| crystal | case | method | remark | quadrupole coupling constant eQV_zz/h for titanium-47 [MHz] |
|---|---|---|---|---|
| rutile titanium(IV) oxide | Rh replacing Ti, charge 0, spin 1/2, about C2h symmetry, nucleus: Ti with 6 O at 1.92 to 1.99 Å, 3.58 Å from the atom with the most spin, mean of 4 alike | r²SCAN on HSE06 geometries | not checked against measurements | -17.0 |